* low-density amorphous InGaZnO4 (5.24 g/cm³), O vacancy (charge +1; the missing O was bonded to 2 Ga and 2 Zn; nearest metals Ga at 1.7 Å, Zn at 2.1 Å, Zn at 2.3 Å, Ga at 2.6 Å and Zn at 3.5 Å): DFT-r2SCAN (remark: not checked against measurements; a learned potential made the glass; the structure isn't a minimum in HSE06; this form is never the stable one in HSE06) standard deviation σ of the entire In, Ga and H hyperfine pattern in ESR 77.4 mT, residual In, Ga and H hyperfine-induced ESR width without the dominant nucleus (SD of the full spectrum about its centre) 22.3 mT, spin delocalization (participation ratio, fraction of the ~170-atom cell) 0.037